When Na$_{3}$LiV$_{4}$O$_{12}$ in C2, monoclinic is calculated with MACE-MPA-0 (machine-learned potential) (remark: doubtful: the cell and its end members may not have kept one structure), the enthalpy of mixing ΔH$_{mix}$ from the C2/c end members NaVO$_{3}$ and LiVO$_{3}$ is 9.618 meV/atom.
When NaLi3V4O12 in C2 is calculated with SCAN (remark: doubtful: it includes the strain energy of another functional's geometry), the enthalpy of mixing ΔH$_{mix}$ from the C2/c end members NaVO$_{3}$ and LiVO$_{3}$ is -6.847 meV/atom.